DFT results

Cu-Co compound CuCo$_{5}$ (C2/m); GGA-PBEsol; D(E) averaged from about 0.2 eV below to about 0.2 eV above E$_{F}$: 0.990 states/eV per atom; DOS spin polarization near E$_{F}$: -68.28 %; maximum spin magnetic moment on a single atom: 1.581 μ_B
Os$_{4}$Sr$_{2}$GeP$_{3}$ (Amm2), at 12 GPa; rSCAN; D(E) averaged from about 0.2 eV below to about 0.2 eV above E$_{F}$: 0.338 states/eV per atom
PtCoFe$_{2}$La$_{2}$B$_{4}$ (C222), uniaxial strain ε = +1.5% along [001]; r2SCAN+SOC; D(E) averaged from about 0.2 eV below to about 0.2 eV above E$_{F}$: 0.442 states/eV per atom
Ta4RhNi (I422), on the lattice of Ta4RhSn; GGA-PBEsol; D(E) averaged from about 0.2 eV below to about 0.2 eV above E$_{F}$: 0.985 states/eV per atom; arithmetic mean of the Voigt and Reuss shear moduli: 53.86 GPa; polycrystalline Young's modulus (Hill): 143.6 GPa; second-order elastic constant C$_{11}$: 225.6 GPa; second-order elastic constant C$_{12}$: 138.1 GPa; second-order elastic constant C$_{13}$: 74.91 GPa
Ta-Co-Cu compound Ta$_{2}$Co$_{3}$Cu (R$\bar{3}$m); LAK; D(E) averaged from about 0.2 eV below to about 0.2 eV above E$_{F}$: 0.708 states/eV per atom
MoTa$_{2}$S$_{5}$Se (Cm); r2SCAN+D3(BJ); D(E) averaged from about 0.2 eV below to about 0.2 eV above E$_{F}$: 0.581 states/eV per atom
γ-AlTi, strained +4.5% in shear between [110] and [001]; v2-sregTM; D(E) averaged from about 0.2 eV below to about 0.2 eV above E$_{F}$: 0.873 states/eV per atom; average electron speed at the Fermi level: 3.761 10⁵ m/s
Ir-Ga compound Ir$_{7}$Ga (Fm$\bar{3}$m); HSE06; D(E) averaged from about 0.2 eV below to about 0.2 eV above E$_{F}$: 0.664 states/eV per atom
corundum-type Ti$_{2}$O$_{3}$, uniaxial strain ε = -1.5% along [1$\bar{1}$00]; GFN1-xTB (tight binding); D(E) averaged from about 0.2 eV below to about 0.2 eV above E$_{F}$: 1.856 states/eV per atom; strain energy E$_{s}$: 1.091 meV atom⁻¹; applied uniaxial stress (σ > 0 for tension): -2.559 GPa
kotulskite (PdTe) (P6$_{3}$/mmc), strained +0.75% in shear between [1$\bar{1}$00] and [0001]; WC; D(E) averaged from about 0.2 eV below to about 0.2 eV above E$_{F}$: 0.492 states/eV per atom; average electron speed at the Fermi level: 5.840 10⁵ m/s
TaPt2Al5 (I4/mmm), on the lattice of TaNi2Al5; GGA-PBEsol; D(E) averaged from about 0.2 eV below to about 0.2 eV above E$_{F}$: 0.383 states/eV per atom; arithmetic mean of the Voigt and Reuss shear moduli: 93.09 GPa; polycrystalline Young's modulus (Hill): 246.9 GPa; second-order elastic constant C$_{11}$: 329.6 GPa; second-order elastic constant C$_{12}$: 153.3 GPa; second-order elastic constant C$_{13}$: 213.7 GPa
niobium palladium silicide NbPd$_{5}$Si (P4/mmm); r2SCAN+D3(BJ)-ATM; D(E) averaged from about 0.2 eV below to about 0.2 eV above E$_{F}$: 0.757 states/eV per atom